First-principles data

HSE run on MgPb4SSe4 in I4/m, +1% biaxial strain in the (001) plane finished: strain normal to the (001) plane = -0.229 %
r²SCAN run on SrAg₂Si₂ in I4/mmm, (001)-plane biaxial strain: -1% finished: strain normal to the (001) plane = 0.824 %